Computed values

Crystal & Space group & System & Theory & Remark & Result \\
\hline
4H-silicon carbide & #186 & $\mathrm{Be_{Si}}$–$\mathrm{Mg_{Si}}$ complex, 4H polytype, charge 0, spin 1, on the hexagonal site of Si and the hexagonal site of Si, about C1 symmetry, nucleus: Si with 4 C at 1.84 to 1.90 Å, 1.87 Å from the atom with the most spin & PBEsol on HSE06 geometries & may be spin-contaminated; the isotropic part lacks core polarization & isotropic ²⁹Si hyperfine parameter A$_{iso}$ 8.59 MHz; anisotropic part b of the silicon-29 hyperfine interaction (where A∥ = a + 2b) -1.04 MHz \\
amorphous In-Ga-Zn-O (In:Ga:Zn = 2:1:1) & - & O atom (bonded to 3 In and 1 Zn; 4.00 Å from the defect) at an O vacancy (charge 0; the missing O was bonded to 1 In and 2 Ga; nearest metals In at 1.6 Å, Ga at 1.7 Å, Ga at 2.2 Å, Zn at 3.4 Å and Zn at 3.5 Å) & r²SCAN & such values missed their lab check; a learned potential made the glass & ¹⁷O quadrupolar coupling constant C_Q -2.61 MHz; η (EFG) 0.72 \\
amorphous In-Ga-Zn oxide (In:Ga:Zn = 1:4:1) & - & Ga atom (bonded to 4 O; 3.92 Å from the defect) at an O vacancy holding one H (charge +1; as H on metal; the missing O was bonded to 2 Ga and 1 Zn; nearest metals Zn at 1.6 Å, Ga at 1.7 Å, Ga at 3.1 Å, Ga at 3.1 Å and Ga at 3.3 Å) & HSE06 on r²SCAN geometries & such values missed their lab check; a learned potential made the glass & ⁷¹Ga quadrupolar coupling constant C_Q -20.5 MHz \\
fluorinated ZnO(10$\bar{1}$0) surface of wurtzite, 11.9 F per nm² & - & surface Zn atom (bonded to 2 O and 2 F, and to Cl of the adsorbate; 2.6 Å below the adsorbate-free surface's top heavy atom) beside intact adsorbed MoO2Cl2, coverage 0.75 per nm² & r²SCAN ΔSCF on r²SCAN+rVV10 geometries & its lab check passed, but had no case like this; the surface is metastable, as it has a lower form; partly dissociated, with a bond stretched by over 18%; its calibration, in a metal, may not carry over; at best metastable, as a reacted form is lower; a bond of the surface opens & E$_{B}$(Zn 2p3/2) (adsorbate-free surface E$_{vac}$ = 0, calibrated to one experimental line) 1028.49 eV \\